First-principles data

* monoclinic lead(II) oxalate (space group C2/c): vdW-DF2 effective mass of electrons 2.69 mₑ
* TeAsI (space group C2/m): vdW-DF effective mass of electrons 0.33 mₑ
* orthorhombic Mo1 O8 V2 (space group Cmm2), +1% biaxial strain in the (010) plane: PBEsol effective mass of electrons 0.87 mₑ
* hexagonal O3 Pt1 Sr1 (space group P6₃22), on the lattice of CaPtO3: HSE06 (remark: doubtful) effective mass of electrons 1.73 mₑ
* trigonal Al2 Cd2 Te5 (space group P3̄m1): r2SCAN+D3(BJ) effective mass of electrons 0.26 mₑ
* LaYAl2O6 (space group P4/mmm): mBEEF effective mass of electrons 0.60 mₑ
* tetragonal Pb4 Se2 Sn1 Te3 (space group I4mm): mTASK effective mass of electrons 0.56 mₑ
* monoclinic elemental nitrogen (space group C2/c), at 2 GPa: BEEF-vdW effective mass of electrons 1.86 mₑ
* SnTeSe4 (space group C2/m): r2SCAN+D3(BJ) effective mass of electrons 0.31 mₑ
* triclinic C₄H₆N₄O₃S₂ (space group P1̄): HSEsol effective mass of electrons 2.70 mₑ
* rhombohedral Ag2 I6 Te1 (space group R3̄): HSE06+D3 effective mass of electrons 1.31 mₑ
* C10H4Br2N4S4 (space group P21/c), at 4 GPa: HISS effective mass of electrons 1.31 mₑ
* tetragonal Co5 P5 Ta4 (space group I4̄), at 4 GPa: PBEsol (remark: doubtful) effective mass of electrons 1.72 mₑ
* tetragonal Cs3 Nb1 O8 (space group I4̄2m), on the lattice of Rb3NbO8: r2SCAN effective mass of electrons 2.03 mₑ
* monoclinic Fr3 Lu2 S6 Y1 (space group C2/m), at 4 GPa: PBEsol (remark: doubtful) effective mass of electrons 0.39 mₑ
* triclinic C₆H₂B₂Cl₂O₄ (space group P1̄): vdW-DF2 (remark: doubtful) effective mass of electrons 3.06 mₑ